Calculated properties

rhombohedral Al$_2$B$_2$P$_3$Sb [R3m, no. 160], P$_{\mathrm{Al}}^{×}$ (3-fold site), 32-atom supercell, elemental reference states by DFT (PBEsol) -> energy of formation 2.09 eV
rhombohedral MgY$_3$Zn$_4$ [R$\bar{3}$m, no. 166], Y$_{\mathrm{Mg}}^{×}$, 32-atom supercell, elemental reference states by BEEF-vdW (remark: doubtful: it includes the strain energy of another functional's geometry) -> energy of formation 0.04 eV
monoclinic Sc$_4$Al$_3$N$_7$ [Cm, no. 8], V$_{\mathrm{N}}^{×}$ (site 3 of 7), 42-atom supercell, elemental reference states by DFT (r2SCAN) -> energy of formation 4.01 eV
orthorhombic Sr$_2$Zn$_3$O$_5$ [Immm, no. 71], V$_{\mathrm{Zn}}^{×}$ (4-fold site), 50-atom supercell, elemental reference states by hybrid DFT (HSE06) (remark: doubtful: it includes the strain energy of another functional's geometry) -> energy of formation 4.67 eV